amorphous InGaZnO4 (cooled at 270 K/ps), Zn atom (bonded to 6 O; 3.84 Å from the defect) at an O vacancy holding two H (charge 0; as two H on metals; the missing O was bonded to 1 In, 1 Ga and 2 Zn; nearest metals Ga at 1.8 Å, Zn at 2.0 Å, In at 2.2 Å, Zn at 2.3 Å and In at 3.6 Å) | r2SCAN (remark: not checked against measurements; a learned potential made the glass; with the core hole its sign may differ) | initial-state chemical shift of the Zn 1s binding energy from its mean in the defect-free film -0.35 eV | initial-state ΔBE(Zn 1s) vs. the same atom without the defect 0.00 eV
adsorbed CHF₃ on hydroxylated anatase-TiO₂(001), 4.7 terminal OH/nm², adsorbed without dissociation, 0.78/nm² | r2SCAN+rVV10 (remark: the real surface's reconstruction is left out) | q_ads (Bader, net) -0.02 e | adsorption-induced vacuum level shift 0.17 eV
an adatom of F on free-standing monolayer h-BN | rev-vdW-DF2 | most stable charge state for EF at midgap -1 e
α-cristobalite SiO2(101) with 4.9 single silanols per nm², N atom (in C6H18HfN3OZn; bonded to 2 C, Zn and Hf) of the adsorbed product of the step Zn-O-H* + Hf(NMe2)4 → Zn-O-Hf(NMe2)3* + HNMe2 (earlier: ZnMe2 binds at O-H and loses Me as CH4, then H2O replaces the grafted group's Me with OH, releasing CH4), coverage 0.61 per nm² | HSE06 ΔSCF on r2SCAN+rVV10 geometries (remark: its lab check passed, but had no case like this; the product may have lower forms) | binding energy Eb of the nitrogen 1s level with respect to the vacuum level of the surface without adsorbates (calibrated to one measured line) 404.41 eV
reaction CH2CH* → CH2C* + H* on Si-terminated ZrSi2(021) (axes c < a < b) | rev-vdW-DF2 | dTS(C-H), breaking bond 1.57 Å | imaginary frequency of the transition state (magnitude, rigid slab) 1128 cm-1 | transition-state net Bader charge of the adsorbate -1.37 e | ZPE difference between transition state and initial state -0.16 eV
Si(100)-(2×1), with one Cl on each dimer atom, recoil ejection of SiCl from the surface, kick along the outward normal to the group SiCl as a whole, which has 3 Si-Si bonds to the surface and whose Si lies 1.94 Å below the highest atom, 1.18 nm² cell at 0 K, one trajectory after a recoil of 9.525 eV | r2SCAN molecular dynamics | sphere-integrated magnetic moment on the SiCl fragment after 120.16 fs 0.16 μB | sphere-integrated magnetic moment on the SiCl fragment after 153.35 fs 0.24 μB
conversion of adsorbed Cp to adsorbed CHCHCHCHCH on Rh(111) | rev-vdW-DF2 | breaking C–C bond length in the transition state 1.99 Å | imaginary frequency of the transition state (magnitude, rigid slab) 508 cm-1 | transition-state net Bader charge of the adsorbate -0.29 e | ZPE difference between transition state and initial state -0.09 eV
Ca₂Pd₃Ge (R3̄m), (0001)-oriented single crystal, current in the (0001) plane at 90° to [112̄0], completely diffuse boundary scattering at the surfaces | r2SCAN + a Boltzmann size-effect model (remark: not checked against measurements; its bulk resistivity comes from a calculation that missed its lab check) | resistivity of a 5 nm wide square wire at 295 K 74.6 μΩ cm | resistivity of a 10 nm wide square wire at 295 K 45.8 μΩ cm | resistivity of a 20 nm wide square wire at 295 K 31.1 μΩ cm
Mg/Ti co-doped rocksalt GaN with 8.33% Mg and 8.33% Ti on the cation sites, cell and ions relaxed to zero stress, single Ga₄₀Mg₄Ti₄N₄₈ SQS cell | r2SCAN+rVV10 | cell volume normalised by the number of cation sites 18.83 Å³
F⁻ coordination to aqueous [GeF₄(H₂O)₂] forming [GeF₅(H₂O)]⁻ with loss of H₂O | r2SCAN-D4/SMD//B3LYP-D4 with 12 explicit outer waters (remark: the same calculation in ωB97M-V/SMD missed its lab check; the method's mean absolute error on like measurements is 1.9 log units) | log10 of the association constant at 25 °C 0.3
clean (100) surface of TiN, reaction [C4H9O3P]H* + RuCp2 → [C4H9O3P]Ru(C5H5)* + CpH (RuCp2 = bis(cyclopentadienyl)ruthenium) at a full inhibitor layer of butylphosphonic acid (bound by BuPO3H2 → PC4H10O3* + ½ H2; 5.6 per nm²), lateral cell area 1.78 nm², under 10 Pa of gas | transition-state theory on rev-vdW-DF2//r2SCAN+rVV10 (remark: not checked against measurements; from a constrained structure, not a true saddle; its electronic state is in doubt; the final products' energy is unknown; with estimated vibrations) | log10(net TOF / s⁻¹) at 150 °C, without competing reactions -104.1 | log10(net TOF / s⁻¹) at 250 °C, without competing reactions -84.2 | log10(net TOF / s⁻¹) at 350 °C, without competing reactions -70.6
CH₂CHCHCO on the (211) surface of iridium | detailed balance with unit sticking on rev-vdW-DF2 (remark: this method missed its lab check on binding energies) | log10 of the thermal desorption rate constant k_des in s⁻¹ at 200 °C -18.6 | log10 of the thermal desorption rate constant k_des in s⁻¹ at 300 °C -12.1 | log10 of the thermal desorption rate constant k_des in s⁻¹ at 400 °C -7.6
neutral complex [Ru(C₃H₂O₄)(H₂O)₄] in water, octahedral, singlet, ligand bound by 2 carboxyl O; ligand, in any protonation state: malonate | ωB97M-V/SMD//B3LYP-D4 with no outer waters | HOMO energy -7.689 eV | LUMO eigenvalue (state may have diffuse character) 0.554 eV | solvation free energy (continuum model) -262.4 kJ/mol | net dipole moment 20.24 D
single Na atom on S-deficient freestanding monolayer 1T-HfS₂, one S atom removed from the top surface | r2SCAN+rVV10 (remark: not checked against measurements) | Eb(top→bottom) through the sheet, referenced to the landing site 3.53 eV | Eb(bottom→top) through the sheet, referenced to the landing site 3.50 eV
H2O/2OH defect from one additional water molecule in amorphous In-Ga-Zn-O (cation composition 1:4:1), at a site beside a void where it rests at charge 0 as two hydroxyls, with O bonded to In at 2.10 Å, In at 2.20 Å, and O bonded to Zn at 1.97 Å, In at 2.16 Å | HSE06 (remark: a learned potential made the glass; not checked against measurements, and a related check on crystals missed; one site in one model) | energy of the hydroxyl pair with respect to the undissociated molecule -0.45 eV
unsupported 6-cation-layer (001) slab cleaved from ferroelectric o-ZrO₂ (Pca21), polar c axis, 1×2 supercell, 1 OH⁻ adsorbed on the positive surface and as many H⁺ on the negative surface per 53 Å² cell | r2SCAN+rVV10 (remark: not checked against measurements) | cation layer 1–2 spacing change vs. bulk (layer 1 at the positive polar face) -2.3 % | cation layer 2–3 spacing change vs. bulk (layer 1 at the positive polar face) 1.8 % | cation layer 3–4 spacing change vs. bulk (layer 1 at the positive polar face) 0.4 % | cation layer 4–5 spacing change vs. bulk (layer 1 at the positive polar face) 2.1 % | cation layer 5–6 spacing change vs. bulk (layer 1 at the positive polar face) 0.0 %
H₂O adsorbed on Ru(0001) already carrying 7.9 O adatoms per square nanometre, supercell area of 1.02 nm² | rev-vdW-DF2 (remark: this method missed its lab check on clean surfaces) | ΔE_ads (negative for stable adsorption) -0.75 eV | ΔE_ads relative to the clean surface (positive = weaker adsorption) -0.14 eV
SbCl₃ adsorbed on the clean Cu(111) surface, coverage 1.14 per nm², reacted: split into Sb (on Cu) and 3 × Cl (on Cu), 3 Sb-Cl bonds opened | rev-vdW-DF2 (remark: the same calculation in r2SCAN+rVV10 missed its lab check; other products may be lower) | energy change on reactive adsorption of the gas-phase molecule (negative if exothermic) -3.14 eV
β-Si3N4 (P63/m), Na on Si's site, in the growth that favours it most, with chemical potentials relative to the elements of -0.97 eV for Na and -1.6 eV for Si | r2SCAN with HSE06 band edges (remark: not converged with the cell's size; an unsure finite-size correction; not checked against measurements) | formation energy at the VBM for charge state +3 6.25 eV | formation energy at the VBM for charge state -3 14.22 eV | midgap formation energy 5.57 eV
the gas-phase reaction Al(C2H5)2(acac) → AlH(C2H5)(acac) + C2H4, acac: acetylacetonate | PBE0-D3(BJ) | magnitude of the imaginary frequency at the transition state 632 cm-1 | dTS(C-H), breaking bond 1.595 Å | dTS(Al-C), breaking bond 2.235 Å | Al-H bond length in the transition state (forming bond) 1.693 Å
gas-phase dissociative ionization e⁻ + Si(vinyl)F2 → Si(vinyl)F + F⁺ + 2 e⁻ | ωB97M-V//ωB97X-D3(BJ) (remark: not checked against measurements) | thermochemical threshold at 0 K 22.30 eV
an isolated pair of neutral Se and Zr atoms, lowest electronic state found, classical scattering by the repulsive part of the potential, by centre-of-mass energy | scalar-relativistic ωB97M-V (remark: not checked against measurements) | σm at 100 eV 4.68 Å² | σm at 300 eV 2.86 Å² | σm at 1000 eV 1.50 Å² | σm at 3000 eV 0.803 Å²
CsCl-type NiAl bicrystal with Mo-for-Ni substitution at its Σ5 (310)[001] symmetric tilt boundary, solute coverage of 1.29 nm⁻² | PBEsol (remark: not checked against measurements) | segregation energy from the same sort of site in bulk NiAl (negative if bound) at the most stable site -1.17 eV
gaseous ReS, name: rhenium monosulfide | ωB97X-D3(BJ) (remark: a ground state's spin is unsure) | zero-point energy EZP 0.034 eV | vibrational constant ωe 542 cm-1
unsupported 8-cation-layer (101) slab cleaved from ferroelectric o-Hf₀.₅Zr₀.₅O₂ (Pca21), polar axis c, Hf and Zr in alternate planes, in-plane lattice relaxed, with areas as cut, with 1 × (OH⁻ added on the positive face and H⁺ added on the negative face) per 37 Å² cell | LDA on r2SCAN+rVV10 geometries (remark: not checked against measurements; sensitive to the arrangement of H) | E_vac at the face with positive polarisation charge referenced to E_vac at the face with negative polarisation charge -0.10 eV
MeOH adsorbed on fluorinated monoclinic HfO2(001), with 7.6 bridging F per nm², adsorbed without dissociation, 0.95/nm² | r2SCAN+rVV10 (remark: one of several forms of this termination; the surface is metastable, as it has a lower form) | shortest bond length between an O atom of the adsorbate and an Hf atom of the surface 2.24 Å | d_min(H···O) of O-H···O hydrogen bonds, adsorbate H to acceptor 1.91 Å | largest change in carbon-oxygen bond length on adsorption 0.023 Å | largest change in oxygen-hydrogen bond length on adsorption 0.023 Å | largest change in carbon-hydrogen bond length on adsorption -0.006 Å
wurtzite CdSe (P6₃mc), substitutional Cr impurity at the Cd site | HSE06 (remark: spin-orbit coupling matters here, and is left out; less sure for a partly filled d or f shell; this method missed its lab check) | (0/+) defect level above the top of the valence band 0.41 eV | (0/+) defect level below the bottom of the conduction band 1.18 eV; vs experiment: CdSe (P63mc): defect level above the valence band 0.64 eV (for Cr, single donor (0/+))
the second transition state in the aqueous oxidation of the Si-Si bond of Si(SiH3)2(OH)-SiH3 (a cluster model of silicon) by H2SO5, 3 further explicit waters, etchant at 1 mol/L, its parts already together, multistep oxidation; at this point: Si-O forms, Si-Si breaks, O-O breaks and H transfer | B3LYP-D4/C-PCM | length of the Si–Si bond to the leaving group 2.406 Å | imaginary frequency magnitude 199 cm-1
clean tungsten (110) surface, reaction HfCp(NMe2)3 → C11H22HfN3* + H* (by C-H scission; HfCp(NMe2)3 = (cyclopentadienyl)tris(dimethylamido)hafnium) at a full inhibitor layer of hexanethiol (bound by HexSH → C6H13S* + ½ H2; 6.1 per nm²), less one molecule per cell,, lateral cell area 1.48 nm², under 10 Pa of gas | transition-state theory on rev-vdW-DF2//r2SCAN+rVV10 (remark: not checked against measurements; from a constrained structure, not a true saddle; the final products' energy is unknown; the inhibitors move aside, over an unknown barrier; the reference layer relaxed to a lower form; with estimated vibrations) | log10(net TOF / s⁻¹) at 150 °C, without competing reactions -70.3 | log10(net TOF / s⁻¹) at 250 °C, without competing reactions -58.3 | log10(net TOF / s⁻¹) at 350 °C, without competing reactions -50.0
single Nb adatom on a pseudomorphic Nb bilayer on the Mo(110) surface | PBEsol (remark: not checked against measurements; functionals disagree on its spin; the added element's arrangement is assumed) | minimum activation energy for surface diffusion by hopping 0.189 eV
amorphous Ga₂O₃ (a-Ga₂O₃), O atom (neighbours Ga at 1.83 Å (which has 4 O), Ga at 1.84 Å (4 O), Ga at 1.89 Å (3 O); 2.89 Å from the defect) at an O vacancy (charge +1; the missing O was bonded to 3 Ga; nearest metals Ga at 1.8 Å, Ga at 1.8 Å, Ga at 2.8 Å, Ga at 3.1 Å and Ga at 3.6 Å) | r2SCAN (remark: a learned potential made the glass; this form is never the stable one in HSE06) | Ns↑ − Ns↓ in the atom's PAW sphere 0.009 electrons | np↑ − np↓ within the atomic PAW sphere 0.045 electrons
bare, unpassivated (0001) surface of the α polymorph of Al₂O₃, Cl atom (in Cl4Mo; bonded to Mo; one of 2 alike) of the adsorbed product of the step MoCl5 → MoCl4* + Cl*, at a coverage of 0.73/nm² | r2SCAN+rVV10 (remark: the product may have lower forms) | bonded Cl–Mo distance 2.33 Å | z coordinate relative to the highest non-hydrogen atom of the slab without adsorbate 2.5 Å